Computed values

monoclinic HfO₂, Co on the Hf site (Co_Hf), overall spin moment 5 μB when the defect charge is 0, 4 μB when it is -1 | HISS (remark: the same atoms are lower as another defect; such barriers missed their lab check, and real ones can be far lower) | non-radiative electron-capture barrier by Marcus theory, starting from charge state 0 2.46 eV